Computed values

At the DFT-r2SCAN level, LiBa2ReN4 (P21/m) shows an rms vibrational amplitude of lithium along a single axis at T = 298 K of 0.118 angstrom, an rms vibrational amplitude of barium along a single axis at T = 298 K of 0.093 angstrom, an rms vibrational amplitude of rhenium along a single axis at T = 298 K of 0.072 angstrom and an rms vibrational amplitude of nitrogen along a single axis at T = 298 K of 0.101 angstrom.